Within r2SCAN+rVV10, NaBe(CO3)(OH) (P21) is found to have a calculated gap's slope with the logarithm of the volume of -5.11 eV, a gap's slope with pressure of 94.7 meV per GPa and a calculated least direct gap's slope with the logarithm of the volume of -5.84 eV.
Within DFT-r2SCAN, LaRbF4 (I41/amd) is found to have a calculated gap's slope with the logarithm of the volume of -5.16 eV, a gap's slope with pressure of 84.4 meV per GPa and a calculated least direct gap's slope with the logarithm of the volume of -5.18 eV.
LuAuSn (F-43m) was studied in DFT-r2SCAN, where its calculated gap's slope with the logarithm of the volume equals -0.71 eV, its gap's slope with pressure equals 7.5 meV per GPa and its calculated least direct gap's slope with the logarithm of the volume equals -8.50 eV.